Computed values

rMS-RPBEl predicts that neutral H in an interstitial position (H_i) in HfMo2 [Fd-3m, #227] (supercell of 24 atoms, under hafnium-rich conditions) (remark: doubtful: it includes the strain energy of another functional's geometry) has a formation energy E_f of -0.05 eV.
MGGAC predicts that Cs2NaTbCl6 [Fm-3m, #225] has a maximum local spin moment of 5.822 Bohr magnetons.
hybrid DFT (HSE06) gives a neutral vacancy on the Au sublattice (V_Au) in Nb2Ru2Au [P4/mbm, #127] (30-atom supercell, referenced to the pure elements) (remark: doubtful: it includes the strain energy of another functional's geometry) a formation energy E_f of 2.46 eV.
DFT (PBEsol) predicts that a (100)-oriented film of La2SnSe5 (about 12 Å thick, orientation given in the ordered crystal's axes, with tellurium in place of the outermost selenium) has a DOS within ~0.2 eV of EF of 0.129 states/eV per atom.
DD-PBE0 predicts that Au at the Mg position (Au_Mg) (4-fold site) in ordered inverse spinel magnesium orthotitanate (substitution level 1/8) has a theoretical widest gap in the density of states around EF of 2.148 eV, a theoretical HOMO-LUMO gap of 2.076 eV, a total spin moment per cell of 0.995 Bohr magnetons and a maximum local spin moment of 0.541 Bohr magnetons.
HSE12s predicts that a neutral vacancy on the Nb sublattice (v_Nb) in NbVRu2 [P4/mmm, #123] (supercell size: 32 atoms) has a DOS within ~0.4 eV of EF of 0.581 states/eV per atom.
DFT (r2SCAN) gives Nb6Si3S3Te2Se [P31m] (remark: doubtful: it includes the strain energy of another functional's geometry) a mixing energy relative to Nb2SiSTe and Nb2SiSSe in the P3m1 structure of -0.491 meV per atom.
DFT (r2SCAN) gives the (101) surface of TiNi4Al5 [P4/mmm] (11.2 Å film) a DOS within ~0.2 eV of EF of 0.610 states/eV per atom.
hybrid DFT (HSE06) predicts that ZrPtPd2 [P4/mmm, #123] (remark: doubtful: the average over energy may be far from the value at the Fermi level itself, and can even change the other way) has a DOS within ~0.4 eV of EF of 0.338 states/eV per atom.
hybrid DFT (HSE06) predicts that an Au4GeBi2(110) slab [P21/m, #11] (film 9.0 angstroms in thickness) has a theoretical energy gap of 0.00 eV.
hybrid DFT (HSE06) predicts that YbAuIn [P-62m] (remark: doubtful) has a DOS within ~0.2 eV of EF of 0.508 states/eV per atom.
DFT (LDA) gives a CdGaNO(010) slab [Pca21, #29] (film 13.8 angstroms in thickness) an electron affinity (EA) of 4.65 eV.
PBE0-1/3 predicts that a neutral F vacancy in YBiO2F2 [P-4m2] (24-atom cell) (remark: doubtful) has a theoretical widest gap in the density of states around EF of 1.895 eV.
DFT (r2SCAN) predicts that Y2Cu3Si [Pmm2, #25] has a DOS within ~0.4 eV of EF of 0.560 states/eV per atom.
DFT (r2SCAN) predicts that Hg at the In position (Hg_In) (next to 4 Hf, 4 In and 4 Mg) in MgHf2In3 [P4/mmm, #123] (8.33% Hg doping) has a DOS within ~0.4 eV of EF of 0.458 states/eV per atom.
vdW-DF-C09 gives an AuCu2Zn(110) slab [Pmm2, #25] (film 4.3 angstroms in thickness) (remark: doubtful: it includes the strain energy of another functional's geometry) a surface energy γ of 1.69 J m⁻².
r2SCAN+rVV10 predicts that Au at the Se position (Au_Se) (site 1 of 2) in ε-indium monoselenide (substitution level 1/16) (remark: doubtful: the moment doesn't fit the electron count, so bands are partly filled on this k-mesh) has a total spin moment per cell of 0.778 Bohr magnetons and a maximum local spin moment of 0.087 Bohr magnetons.
DFT (PBEsol) predicts that an YWO4(010) slab [Cmmm, #65] (film 13.8 angstroms in thickness) has a theoretical energy gap of 0.00 eV.
DFT (r2SCAN) predicts that a LaScP(100) slab [I4/mmm, #139] (film 4.2 angstroms in thickness) has a mean NN distance of 2.758 angstrom, a slab thickness d between the centres of the outermost atoms of 3.159 angstrom and a minimum distance between any two atoms of 2.634 angstrom.
DFT (PBEsol) predicts that ZrMnZn2Cu2 [Imm2] has a polycrystalline shear wave velocity of 2.922 km s⁻¹ and a Debye temperature ΘD from the average sound velocity of 403.2 K.
DFT (r2SCAN) predicts that KRbMnF5 [Pmmm, #47] has a cell volume per atom of 17.8 Å3/atom.
PET-MAD-S 1.6 (machine-learned potential) gives Na2CaMgBr6 [R3] a bulk modulus K of 25 GPa.
HSE12s gives a (101)-oriented film of Nb2Pt (ca. 12 Å thick, outermost niobium exchanged for tantalum) a DOS within ~0.2 eV of EF of 0.850 states/eV per atom.
DD-r2SCANH predicts that InSnO3 [P-31m, #162] has a median of the optical transition energies of 8.811 eV.